Compound & Method & Preferred charge state when the Fermi level lies at the middle of the band gap [e] & q_max (stable charge states) [e] & Minimum stable charge state [e] \\
\hline
Pb substitutional at the Se site of freestanding single-layer 2H-WSe2 & dielectric-dependent range-separated hybrid r2SCAN & 0.00 & 1 & -1 \\